At the DFT-r2SCAN level, a Ga atom (neighbours O at 1.85, 1.85, 1.93 and 1.96 Å; nearest metal In at 3.05 Å; 1.97 Å from the defect) at an O vacancy with one H 3.2 Å away (charge 0; as H on metal; the missing O was bonded to 1 In and 2 Ga; the metals nearest to the vacant site are In at 1.6 Å, Ga at 2.0 Å, Ga at 2.7 Å, Ga at 3.5 Å and In at 3.7 Å) in amorphous In-Ga oxide (In:Ga = 1:1) (remark: a learned potential made the glass; this form is never the stable one in HSE06) shows a s-channel spin population in the atom's projector augmented-wave sphere of 0.006 electrons, a l = 1 projected spin population in the atom's PAW augmentation sphere of 0.019 electrons and a d spin density integrated over the atom's PAW sphere of 0.012 electrons.

At the HSE06 on r2SCAN geometries level, an In atom (bonded to 6 O; to 5 O without the defect; 3.81 Å from the defect) at an O vacancy holding one H (charge -1; as H on metal; the missing O was bonded to 1 In, 1 Ga and 1 Zn; nearest metals Zn at 1.7 Å, In at 1.9 Å, Ga at 2.3 Å, Ga at 2.6 Å and Ga at 3.1 Å) in non-crystalline InGaZnO4 (remark: such values missed their lab check, which had only other elements; a learned potential made the glass; it may ionize in a larger cell; metals trap two of the electrons, and in HSE06 such forms are almost never as stable as charge +1) shows an indium-115 quadrupolar coupling C_Q of 216 MHz.

According to ωB97M-V/SMD//B3LYP-D4, the wet chemical oxidation of the Ge-Si bond in SiGe (cluster model GeH2(SiH3)-SiH3) by aqueous H2O2 (no additional explicit waters, 1 M etchant, concerted oxidation) (remark: this method missed its lab check) has a ΔG(separated reactants → reactant complex) at 25 °C of 26.6 kJ/mol, a Gibbs free energy of the transition state (Ge–O and Si–O formation, Ge–Si and O–O cleavage) relative to the separated reactants at 25 °C of 159.0 kJ/mol and a ΔG(separated reactants → product complex) at 25 °C of -409.4 kJ/mol.

According to HISS, a •In≡P2O dangling bond with an added F, near the Al2O3/InP(001) interface with In termination (0.4 Å beneath interface 1 in InP, upper cation-terminated (001) InP–Al2O3 interface) (remark: one site in one model; includes a wider rearrangement of the stack; the site was built around H, so may be tight; a lower structure may be missing; the passivant also bonds to other atoms; not checked against measurements) has a binding energy of F in the p-type limit (E_F at the InP VBM, free-atom reference, positive if bound) of 3.69 eV and an E_b vs. free F atom (E_F = E_v + E_g/2 in InP, > 0 if bound) of 4.54 eV.

At the LAK on r2SCAN geometries level, an O atom (neighbours Zn at 1.94 Å (which has 4 O), Zn at 2.00 Å (4 O), In at 2.11 Å (5 O), In at 2.44 Å (4 O); 3.03 Å from the defect) at an O vacancy with one H 3.0 Å away (charge 0; as H on metal; the missing O was bonded to 2 In and 2 Zn; the metals nearest to the vacant site are In at 1.8 Å, Zn at 2.1 Å, Zn at 2.1 Å, Zn at 2.5 Å and Zn at 3.4 Å) in amorphous oxide with a metal composition of In:Ga:Zn = 2:1:3 (remark: not checked against measurements; a learned potential made the glass; the structure isn't a minimum in HSE06; this form is never the stable one in HSE06) shows a ¹⁷O a_iso of -42.0 MHz, an oxygen-17 principal hyperfine parameter A of smallest magnitude of -31.5 MHz, a principal value of A(¹⁷O) with the second-largest magnitude of -31.7 MHz and a ¹⁷O hyperfine principal value (largest in magnitude) of -62.8 MHz.

At the HSE06-D3//r2SCAN+rVV10 level, ZrCl4 on Si(111) terminated by one F atom per surface Si atom (coverage 0.87 per nm², reacted: split into ZrFCl3 (with F from the surface, on F) and Cl (on Si), 1 Zr-Cl bond opened) (remark: not checked against measurements; an idealized termination; other products may be lower) shows an E_ads for reactive adsorption from the gas phase (negative if exothermic) of -0.58 eV.

At the rev-vdW-DF2//r2SCAN+rVV10 level, the etch reaction MgCl2(s) + CH3COOH(g) → MgCl(CH3COO)(g) + HCl(g) of bulk crystalline MgCl2 (space group R-3m) (remark: only r2SCAN+rVV10 has a lab check's verdict) shows an overall reaction energy, normalised to the number of atoms removed of 2.15 eV.

According to DFT-r2SCAN, an O vacancy near the interface of amorphous Al2O3 on amorphous SiO2 (5.2 Å into the amorphous Al2O3 from interface 1) (remark: one site in one model; a metastable level in HSE06; includes a wider rearrangement of the stack; the same calculation in HSE06 missed its lab check) has a trap energy E_T − E_V for the +1/0 transition, with respect to the a-Al2O3 valence band of 3.14 eV.